| Compound | Symmetry | Method | Cell volume per atom [A^3/atom] |
|---|---|---|---|
| WOS2 | C2221 | r2SCAN+D4 | 23 |